Simulation summary

- gas-phase electron–HfCl(OH)<sub>2</sub> collision process yielding the Hf(OH)<sub>2</sub>⁺ fragment ion, a neutral Cl atom and 2 free electrons: PBE0-D3(BJ)//ωB97X-D3(BJ) (remark: not checked against measurements) thermochemical threshold energy at 0 K 11.63 eV
- the gas-phase ion-pair formation e⁻ + OCH3 → CH3⁺ + O⁻ + e⁻, parent molecule: methoxy radical: CCSD(T)//ωB97X-D3(BJ) (remark: not checked against measurements) thermochemical threshold energy at 0 K 12.18 eV
- the gas-phase dissociative ionization e⁻ + TiI4 → TiI3⁺ + I + 2 e⁻: CCSD(T)//ωB97X-D3(BJ) (remark: not checked against measurements; some of this molecule's thresholds have a large triples correction; includes a large, rough spin-orbit shift) thermochemical threshold energy at 0 K 10.61 eV
- gas-phase electron–TeBr<sub>3</sub> collision process yielding the TeBr<sub>2</sub>⁺ fragment ion, a neutral Br atom and 2 free electrons: r2SCAN-D4//ωB97X-D3(BJ) (remark: not checked against measurements) thermochemical threshold energy at 0 K 9.84 eV
- gas-phase dissociative ionization e⁻ + AlBr3(thf) → AlBr3 + THF⁺ + 2 e⁻, thf: tetrahydrofuran: PBE0-D3(BJ)//ωB97X-D3(BJ) (remark: not checked against measurements) thermochemical threshold energy at 0 K 10.57 eV
- electron-impact fragmentation of HNCO gas into the anion NCO⁻ and the atomic cation H⁺, parent molecule: isocyanic acid: B2GP-PLYP-D3(BJ)//ωB97X-D3(BJ) (remark: not checked against measurements) thermochemical threshold energy at 0 K 14.71 eV
- the gas-phase dissociative electron attachment e⁻ + i-C3F7 → C3F6⁻ + F, parent molecule: heptafluoroisopropyl radical: ωB97M-V//ωB97X-D3(BJ) (remark: not checked against measurements) thermochemical threshold energy at 0 K 2.55 eV
- gas-phase EI fragmentation MnO<sub>3</sub>Cl + e⁻ → [MnO<sub>3</sub>]⁺ (rearrangement ion) + Cl + 2e⁻: ωB97M-V//ωB97X-D3(BJ) (remark: not checked against measurements; unsure, as CCSD(T) disagrees; the double hybrid and the other functionals disagree; spin-contaminated) thermochemical threshold energy at 0 K 12.28 eV
- gas-phase dissociative ionization e⁻ + BMe2(PH3) → BMe2⁺ + PH3 + 2 e⁻: ωB97M-V//ωB97X-D3(BJ) (remark: not checked against measurements) thermochemical threshold energy at 0 K 6.73 eV
- the gas-phase dissociative electron attachment e⁻ + AsCl2(SMe) → AsCl2 + SMe⁻: PBE0-D3(BJ)//ωB97X-D3(BJ) (remark: not checked against measurements) thermochemical threshold energy at 0 K 0.78 eV
- the gas-phase ion-pair formation e⁻ + WFCl4 → WFCl3⁺ + Cl⁻ + e⁻: PBE0-D3(BJ)//ωB97X-D3(BJ) (remark: not checked against measurements) thermochemical threshold energy at 0 K 7.73 eV
- gas-phase dissociative electron attachment e⁻ + HfCp2H2 → HfCpH2 + Cp⁻: ωB97M-V//ωB97X-D3(BJ) (remark: not checked against measurements) thermochemical threshold energy at 0 K 3.13 eV